Compound; Symmetry; Case; Theory; Remark; Result; experiment
ordered RuGe0.25Si0.75; #123; (1 1 0)-oriented surface, 8.3 Å film; HSE06; -; WF 4.87 eV; -
Ti6CSb2; #189; B substituting for C (B_C), 1 in 6; PBEsol; -; substitution energy E_sub -0.55 eV; -
barium vanadium cobalt oxide (BaV2CoO8); #147; (10-10)-oriented surface, 4.5 Å film; HSE06; -; largest atomic spin magnetic moment 1.150 μ_B; -
yttrium iridium silicide (Y2IrSi2); #12; Ni substituting for Si (Ni_Si) (next to 1 Ir, 1 Si and 7 Y), 1 in 12; HSE06; doubtful: the average over energy may be far from the value at the Fermi level itself, and can even change the other way; electronic density of states near the Fermi level (within about 0.4 eV) 0.420 states/eV per atom; -
Na3Sr3AsSb2; P-62m; -; HSE06; -; "mass per unit volume 3.935 g/cm^3; mean nearest-neighbour (NN) spacing 3.160 Å; lattice parameter a 8.144 Å; c 4.777 Å; average distance from Sr to its 11 nearest neighbors 3.595 Å"; -
NbS3-I; -; atomically thin sheet, 2 layers; r2SCAN+D3(BJ); -; electron affinity χ 4.44 eV; -
ordered Zr1.5Ti0.5WSi2; #38; -; PET-OMAD-S (machine-learned potential); -; bulk elastic modulus 166 GPa; -
hexagonal close-packed Ni; -; (10-11)-oriented surface, 3.7 Å film; PBEsol+SOC; -; WF 5.08 eV; Ni (Fm-3m): work function 5.04 eV
LaSb; P4/mmm; (110) surface, 8.8 Å film; r2SCAN+rVV10; doubtful: it includes the strain energy of another functional's geometry; surface formation energy 0.87 J/m2; -
NbTi3C2N2; #65; neutral Ti vacancy (V_Ti) (next to 2 C and 4 N), 32-atom cell, from the pure elements; HSE06; doubtful: it includes the strain energy of another functional's geometry; energy of formation 4.05 eV; -
Ir3Co4 intermetallic; #139; (1 0 1)-oriented surface, 7.9 Å film; PET-OMat-S (machine-learned potential); -; surface formation energy 2.48 J/m2; -
lead fluoride (PbF3); -; (001) slab, about 9 Å thick, with Br for the outermost F; HISS; -; E_vac − E_VBM 8.60 eV; -
ordered Mg0.5Hg0.25Zn0.25Se0.75S0.25; #8; -; PBEsol; -; formation energy from the elements -0.84 eV/atom; -
titanium molybdenum germanide (Ti2MoGe6); #21; -; PBEsol; -; electronic density of states near the Fermi level (within about 0.2 eV) 0.333 states/eV per atom; -
MgPt2Al intermetallic; #123; -; PBEsol; -; bulk elastic modulus 158 GPa; -
palladium thallium chloride (PdTl2Cl6); #225; Sn substituting for Tl (Sn_Tl), 1 in 8; PBEsol; doubtful: the result may have an error that comes from the set-up or the analysis; ⟨d⟩ from the doped site to its 12 NNs 3.328 Å; -
SnGe6STe6; Cm; neutral Ge vacancy (site 5 of 6), 42-atom cell, from the pure elements; PBEsol; doubtful; energy of formation 0.61 eV; -
La3Ru2Zn9 intermetallic; #12; neutral Ru-on-La antisite defect (Ru_La) (17-fold site), 28-atom cell, from the pure elements; MACE-MPA-0 (machine-learned potential); -; energy of formation 3.08 eV; -
SrBiSe2F; -; Ge substituting for Bi in a sheet, 1 in 4; HISS; doubtful; "cell spin magnetic moment 0.500 μ_B; largest atomic spin magnetic moment 0.122 μ_B"; -
Hf4AuZnN2; P-6m2; (11-20) surface, 8.0 Å film; r2SCAN+SOC; doubtful: it includes the strain energy of another functional's geometry; surface formation energy 1.94 J/m2; -
LaRhGa; P-62m; -; PET-MAD-S 1.6 (machine-learned potential); -; "C44 39.48 GPa; Poisson's ratio (Hill) 0.341; longitudinal sound speed in the polycrystalline material 3.334 km/s; aggregate shear-wave velocity VS 1.639 km/s; Debye temperature from elastic constants 200.0 K"; -
Sn2PtSe6; P-31m; neutral F interstitial, 27-atom cell; LDA; -; "calculated largest gap near EF 0.350 eV; calculated HOMO-LUMO gap 0.000 eV"; -
ScPO3; #160; -; SOGGA11; -; bulk elastic modulus 71 GPa; -
Sc2AgGa2; C2/m; (010) surface, 8.5 Å film; rMS-RPBEl; -; WF 3.78 eV; -
gold indium antimonide (Au6In3Sb2); #14; -; PBEsol; -; volume 21.4 Å³/atom; -
TiNb2Pt intermetallic; #131; Sc substituting for Ti (Sc_Ti), 1 in 8; r2SCAN+SOC; -; electronic density of states near the Fermi level (within about 0.4 eV) 0.788 states/eV per atom; -
Ti5Ga2Sn intermetallic; #69; neutral Ti vacancy (V_Ti) (site 1 of 3), 32-atom cell, from the pure elements; PBEsol; -; energy of formation 2.22 eV; -
pseudo-hollandite Cr5TlS8; -; -; PBEsol; "not the ground state; doubtful: it relaxed to a cell whose proportions differ from the given one's by over 8%"; largest atomic spin magnetic moment 2.747 μ_B; -
Sc6PTe3Se2; #12; neutral Te-on-Se antisite defect (Te_Se), 36-atom cell; r2SCAN; -; "average nearest-neighbor outward relaxation at the defect site 0.125 Å; maximum host-atom displacement 0.137 Å"; -
sodium cadmium phosphide (NaCd4P3); #166; (11-20)-oriented surface, 10.8 Å film; TM; -; electron affinity χ 4.38 eV; -
ordered Hf0.5Zr0.25Ti0.25N; #156; C substituting for N (C_N) (next to 6 Hf), 1 in 16; r2SCAN; -; "lattice parameter a 3.114 Å; c 10.75 Å; ⟨d⟩ from the doped site to its 6 NNs 2.251 Å; relative change in mean atomic volume 0.492 %"; -
potassium silver selenide (KAgSe); #129; (1 0 0)-oriented surface, 17.8 Å film; r2SCAN+D3(BJ)-ATM; -; surface formation energy 0.51 J/m2; -